Simulation summary

- Na2O3S in P-3, No. 147, element: S, hole: whole: r2SCAN, with a whole hole first inflection of the S K edge with a whole hole 2477.4 eV, first peak of the S K edge with a whole hole 2477.9 eV, cross-section at the first peak of the S K edge with a whole hole 0.739 Mb, tallest peak of the S K edge with a whole hole 2477.9 eV